Simulation summary

formula & case & functional & remark & result \\
\hline
a-Si3N4 with 4.3 NH2/nm² and 4.3 NH/nm² & reaction [C4H10N]H* + Ru(EtCp)2 → [C4H10N]Ru(EtCp)* + EtCpH (Ru(EtCp)2 = bis(ethylcyclopentadienyl)ruthenium) at a full inhibitor layer of butylamine (bound by BuNH2 → C4H11N*; 1.7 per nm²), lateral cell area 1.16 nm², under 10 Pa of gas & transition-state theory on optB88-vdW//r²SCAN+rVV10 & not checked against measurements; a spectator ligand has slipped on or left its metal; an unconfirmed saddle; its edge-sharing tetrahedra may be unusually reactive; one patch of a glass that a learned potential made; other bonds change too; the slab has a lower form; with estimated vibrations & lg(r_net / s⁻¹) per site, competing pathways excluded, T = 150 °C -26.5; lg(r_net / s⁻¹) per site, competing pathways excluded, T = 250 °C -21.0; lg(r_net / s⁻¹) per site, competing pathways excluded, T = 350 °C -17.8 \\
the aqueous cleavage of the Ta-O bond of TaO(OH)2-OTaO(OH)2 (a cluster model of Ta2O5) by HCl & 3 further explicit waters, etchant at 1 mol/L, its parts already together, a path on which the metal first binds the new group & r²SCAN-D4/SMD//B3LYP-D4 & this method missed its lab check; includes the metal's uptake of water; the metal may hold too few waters; forms with a further bridge, which can be much lower, were left out & Gibbs free energy of association of the separated reactants into the reactant complex at 25 °C -84.6 kJ/mol; ΔG‡(TS1) vs. separated reactants (Ta–Cl formation, 25 °C) -47.1 kJ/mol; ΔG(separated reactants → intermediate) at 25 °C, with the bond still intact and a new ligand other than water on the metal -77.5 kJ/mol; Gibbs free energy of the product complex relative to the separated reactants at 25 °C -61.1 kJ/mol \\
bare Si(100), with buckled dimers (p(2×2)) & reaction GaMe3 → GaMe2* + Me* (dissociative adsorption), 1.18 nm² cell & r²SCAN+rVV10 & - & change in the cell's outward dipole (with the products adsorbed, from the surface before the step) 0.36 e Å \\
hydroxylated α-cristobalite SiO2(101) with 4.9 single silanols per nm² & reaction Sn-O-H* + HfCl4 → Sn-O-HfCl3* + HCl (next cycle's ligand exchange; following O-H* + SnCl4 → O-SnCl3* + HCl and then O-SnCl3* + H2O → O-SnCl2(OH)* + HCl and then O-SnCl2(OH)* + H2O → O-SnCl(OH)2* + HCl and then O-SnCl(OH)2* + H2O → O-Sn(OH)3* + HCl; the grafted Sn is bonded to one O and one OH of the surface), lateral cell area of 1.63 nm² & transition-state theory on rev-vdW-DF2//r²SCAN+rVV10 & r2SCAN+rVV10 missed its lab check on barriers; a lower path may exist; the products lie above the transition state & log₁₀ of the first-order rate constant for reaction from the adsorbed state, in s⁻¹, at 100 °C 1.4; log₁₀ of the first-order rate constant for reaction from the adsorbed state, in s⁻¹, at 200 °C 4.0; log₁₀ of the first-order rate constant for reaction from the adsorbed state, in s⁻¹, at 300 °C 5.7; log₁₀ of the first-order rate constant for reaction from the adsorbed state, in s⁻¹, at 400 °C 6.9 \\
hydroxylated monoclinic HfO2(-111) slab carrying 2.3 bridging and 2.3 terminal OH groups per square nanometer & band of the O-H stretch of OH bonded to two Hf (one mode per cell) at the reacting site after the step OH* + CF3COOH → O2CCF3* + H2O, A_cell = 1.3 nm² & r²SCAN+rVV10 & the product may have lower forms & mean bond length ⟨r⟩ of the stretching bonds 0.962 Å; longitudinal interatomic force constant (Cartesian IFC) of the bond 49.4 eV/Å² \\
isolated Ag⁰–Ag⁰ atom pair & lowest state found, E(AB) − E(A) − E(B) & scalar-relativistic PBE0 & not checked against measurements & V(r = 2.4 Å) -1.430 eV \\
bare RuAl(110) & surface Ru atom (bonded to 6 Al and 4 Ru, and to Si of the adsorbate; 0.1 Å below the adsorbate-free surface's top heavy atom) beside intact adsorbed SiF4, coverage 1.00 per nm² & RPBE ΔSCF on r²SCAN+rVV10 geometries & its lab check passed, but had no case like this; partly dissociated, with a bond stretched by over 18%; at best metastable, as a reacted form is lower & XPS chemical shift of Ru 3d5/2 from the substrate component 0.09 eV \\
amorphous 4:2:3 indium-gallium-zinc oxide & 18 non-hydroxyl O atoms (those within 4 Å of the defect) at an O vacancy holding two H (charge +2; as one H on metal and a hydroxyl; the missing O was bonded to 1 In, 1 Ga and 2 Zn; nearest metals Ga at 1.8 Å, Zn at 2.1 Å, In at 2.5 Å, Zn at 2.9 Å and Zn at 3.5 Å) & r²SCAN & not checked against measurements; a learned potential made the glass; without the cell's charged background, about 0.2 eV higher per unit of positive charge & average O 1s XPS binding-energy shift (initial-state approximation, referenced to the same atoms without the defect) 0.20 eV \\